{"formula": "dimanganese arsenide", "sg": "F-43m, no. 216", "case": "(110) face, 3.9-Å-thick slab", "xc": "DFT-PBEsol", "remark": "doubtful", "mean distance to the nearest neighbour [Å]": 2.301, "distance between the film's outermost nuclei [Å]": 2.193, "shortest distance between two atoms [Å]": 2.252}
{"formula": "TiPdIn", "sg": "P-62m", "case": "(10-10) surface, 17.6 Å film", "xc": "DFT-PBEsol", "mean distance to the nearest neighbour [Å]": 2.723, "distance between the film's outermost nuclei [Å]": 16.34, "shortest distance between two atoms [Å]": 2.665}
{"formula": "KPbF2Br", "sg": "Cmcm", "case": "(110) surface, 10.8 Å film", "xc": "hybrid DFT (HSE06)", "mean distance to the nearest neighbour [Å]": 2.572, "distance between the film's outermost nuclei [Å]": 9.489, "shortest distance between two atoms [Å]": 2.288}
{"formula": "SrMg2PtGe", "sg": "I4mm", "case": "(100) surface, 4.4 Å film", "xc": "DFT (r2SCAN)", "mean distance to the nearest neighbour [Å]": 2.601, "distance between the film's outermost nuclei [Å]": 3.284, "shortest distance between two atoms [Å]": 2.393}
{"formula": "Ni3In", "sg": "Pm-3m, no. 221", "case": "(311) face, 5.6-Å-thick slab", "xc": "DFT-PBEsol", "mean distance to the nearest neighbour [Å]": 2.437, "distance between the film's outermost nuclei [Å]": 4.585, "shortest distance between two atoms [Å]": 2.341}
{"formula": "AgIn5Sb", "sg": "I4mm", "case": "(100) surface, 4.9 Å film", "xc": "DFT-PBEsol", "mean distance to the nearest neighbour [Å]": 3.073, "shortest distance between two atoms [Å]": 2.797}
{"formula": "BaSr", "sg": "P-3m1", "case": "(10-10) surface, 7.4 Å film", "xc": "DFT (r2SCAN)", "mean distance to the nearest neighbour [Å]": 4.242, "distance between the film's outermost nuclei [Å]": 5.057, "shortest distance between two atoms [Å]": 4.136}
{"formula": "TaNb3C2", "sg": "Pmn21", "case": "(010) surface, 10.9 Å film", "xc": "DFT (r2SCAN)", "mean distance to the nearest neighbour [Å]": 2.144, "distance between the film's outermost nuclei [Å]": 9.535, "shortest distance between two atoms [Å]": 2.086}
{"formula": "RhSn4", "sg": "I41/acd, no. 142", "case": "(110) face, 6.6-Å-thick slab", "xc": "DFT (r2SCAN)", "mean distance to the nearest neighbour [Å]": 2.699, "distance between the film's outermost nuclei [Å]": 5.303, "shortest distance between two atoms [Å]": 2.608}
{"formula": "CaMg3Zn", "sg": "P21/m", "case": "(010) surface, 8.5 Å film", "xc": "DFT (r2SCAN)", "mean distance to the nearest neighbour [Å]": 2.817, "distance between the film's outermost nuclei [Å]": 6.343, "shortest distance between two atoms [Å]": 2.721}
{"formula": "YLuO3", "sg": "R-3, no. 148", "case": "(0001) face, 5.0-Å-thick slab", "xc": "hybrid DFT (HSE06)", "mean distance to the nearest neighbour [Å]": 2.090, "distance between the film's outermost nuclei [Å]": 3.664, "shortest distance between two atoms [Å]": 2.057}
{"formula": "NaYTl2Cl6", "sg": "R-3, no. 148", "case": "(11-20) face, 11.3-Å-thick slab", "xc": "hybrid DFT (HSE06)", "mean distance to the nearest neighbour [Å]": 2.703, "distance between the film's outermost nuclei [Å]": 10.32, "shortest distance between two atoms [Å]": 2.534}
{"formula": "Ti6Sn2O", "sg": "Fm-3m, no. 225", "case": "(111) face, 14.3-Å-thick slab", "xc": "DFT (r2SCAN)", "mean distance to the nearest neighbour [Å]": 2.289, "distance between the film's outermost nuclei [Å]": 12.55, "shortest distance between two atoms [Å]": 2.047}
{"formula": "ZrAuZn2", "sg": "F-43m, no. 216", "case": "(110) face, 4.5-Å-thick slab", "xc": "DFT (r2SCAN)", "mean distance to the nearest neighbour [Å]": 2.768, "distance between the film's outermost nuclei [Å]": 3.115, "shortest distance between two atoms [Å]": 2.738}
{"formula": "Sc2NiAs", "case": "thin (010)-oriented layer, film thickness ~9 Å, plane indexed on the ordered lattice, Au replacing the outermost Ni atoms", "xc": "DFT-PBEsol", "mean distance to the nearest neighbour [Å]": 2.604, "height between the outermost atoms [Å]": 7.553, "distance from a replaced site to the nearest atom of the rest of the film [Å]": 2.665}
{"formula": "V7Co6", "sg": "R-3m, no. 166", "case": "(10-11) face, 4.0-Å-thick slab", "xc": "DFT (r2SCAN)", "mean distance to the nearest neighbour [Å]": 2.296, "distance between the film's outermost nuclei [Å]": 3.194, "shortest distance between two atoms [Å]": 2.255}
{"formula": "Co3Cu2Al8", "sg": "Cmmm, no. 65", "case": "(110) face, 13.1-Å-thick slab", "xc": "DFT (r2SCAN)", "mean distance to the nearest neighbour [Å]": 2.401, "distance between the film's outermost nuclei [Å]": 11.44, "shortest distance between two atoms [Å]": 2.316}
{"formula": "MgZrPd2", "sg": "P4/mmm, no. 123", "case": "(110) face, 9.1-Å-thick slab", "xc": "DFT (r2SCAN)", "mean distance to the nearest neighbour [Å]": 2.737, "distance between the film's outermost nuclei [Å]": 7.108, "shortest distance between two atoms [Å]": 2.659}
{"formula": "ScZr4N4", "sg": "I4/m, no. 87", "case": "(001) face, 6.8-Å-thick slab", "xc": "DFT (r2SCAN)", "mean distance to the nearest neighbour [Å]": 2.199, "distance between the film's outermost nuclei [Å]": 4.729, "shortest distance between two atoms [Å]": 2.169}
{"formula": "Mn2CrGeN", "sg": "I4/mcm, no. 140", "case": "(100) face, 7.8-Å-thick slab", "xc": "DFT-PBEsol", "remark": "doubtful", "mean distance to the nearest neighbour [Å]": 1.978, "distance between the film's outermost nuclei [Å]": 6.857, "shortest distance between two atoms [Å]": 1.807}
{"formula": "Sc2NiAl4Ge2", "sg": "I4/mmm, no. 139", "case": "(101) face, 7.8-Å-thick slab", "xc": "DFT (r2SCAN)", "mean distance to the nearest neighbour [Å]": 2.534, "distance between the film's outermost nuclei [Å]": 7.111, "shortest distance between two atoms [Å]": 2.376}
{"formula": "Cu3Al5", "sg": "C2/m, no. 12", "case": "(100) face, 13.9-Å-thick slab", "xc": "DFT (r2SCAN)", "mean distance to the nearest neighbour [Å]": 2.544, "distance between the film's outermost nuclei [Å]": 13.17, "shortest distance between two atoms [Å]": 2.496}
{"formula": "Sc5RhIn4", "sg": "P4/mmm, no. 123", "case": "(110) face, 8.9-Å-thick slab", "xc": "DFT (r2SCAN)", "mean distance to the nearest neighbour [Å]": 2.976, "distance between the film's outermost nuclei [Å]": 6.959, "shortest distance between two atoms [Å]": 2.572}
{"formula": "Ti3FeIr2", "sg": "P4/mmm, no. 123", "case": "(110) face, 10.3-Å-thick slab", "xc": "DFT (r2SCAN)", "mean distance to the nearest neighbour [Å]": 2.557, "distance between the film's outermost nuclei [Å]": 8.674, "shortest distance between two atoms [Å]": 2.341}
{"formula": "SrIrZnSn", "sg": "R3m, no. 160", "case": "(11-20) face, 4.4-Å-thick slab", "xc": "DFT (r2SCAN)", "mean distance to the nearest neighbour [Å]": 2.658, "distance between the film's outermost nuclei [Å]": 2.833, "shortest distance between two atoms [Å]": 2.422}
{"formula": "TiCr2", "case": "thin (10-10)-oriented layer, ca. 8 Å thick, outermost chromium exchanged for iron", "xc": "DFT-PBEsol", "mean distance to the nearest neighbour [Å]": 2.439, "height between the outermost atoms [Å]": 6.792, "distance from a replaced site to the nearest atom of the rest of the film [Å]": 2.308}
{"formula": "VPd3", "case": "thin (111)-oriented layer, ca. 11 Å thick, outermost palladium exchanged for platinum", "xc": "DFT-PBEsol", "mean distance to the nearest neighbour [Å]": 2.626, "height between the outermost atoms [Å]": 8.881, "distance from a replaced site to the nearest atom of the rest of the film [Å]": 2.551}
{"formula": "HfPd3", "case": "(0001) film, about 12 Å thick, with Pt for the outermost Pd", "xc": "DFT-PBEsol", "mean distance to the nearest neighbour [Å]": 2.735, "height between the outermost atoms [Å]": 9.162, "distance from a replaced site to the nearest atom of the rest of the film [Å]": 2.707}
{"formula": "Zr2Ge", "sg": "I4/mcm, no. 140", "case": "(101) face, 8.3-Å-thick slab", "xc": "DFT (r2SCAN)", "mean distance to the nearest neighbour [Å]": 2.793, "distance between the film's outermost nuclei [Å]": 6.759, "shortest distance between two atoms [Å]": 2.698}
{"formula": "Ni2GaSi", "sg": "P4/mmm, no. 123", "case": "(110) face, 5.9-Å-thick slab", "xc": "DFT (r2SCAN)", "mean distance to the nearest neighbour [Å]": 2.376, "distance between the film's outermost nuclei [Å]": 4.118, "shortest distance between two atoms [Å]": 2.292}
{"formula": "SrLaAu3", "sg": "Cmcm, no. 63", "case": "(001) face, 9.1-Å-thick slab", "xc": "DFT (r2SCAN)", "mean distance to the nearest neighbour [Å]": 2.929, "distance between the film's outermost nuclei [Å]": 7.105, "shortest distance between two atoms [Å]": 2.696}
{"formula": "La2Ni3", "sg": "Cmce", "case": "(110) surface, 4.4 Å film", "xc": "DFT-PBEsol", "mean distance to the nearest neighbour [Å]": 2.535, "distance between the film's outermost nuclei [Å]": 3.189, "shortest distance between two atoms [Å]": 2.373}